DFT results

Task: estimate the DFT (r2SCAN) result for Mn3 Pd1 [Pmmm, No. 47].
Answer: magnetic moment per atom 0.0 μB/atom